Calculations on the ($\mathrm{V_{N}}$–$\mathrm{As_{N}}$) defect complex in GaN (total magnetic moment 1 μB for q = +2 and 0 μB for q = +1) with r2SCAN + one-dimensional multiphonon theory with HSE06 coupling (remark: one charge is never the lowest (negative U); one charge would lose its carrier to a band; such values missed their lab check badly, and real capture can be far faster) yield a hole trapping cross-section at room temperature, direct multiphonon mechanism, trap charge +1 before capture of 4.1e-20 cm².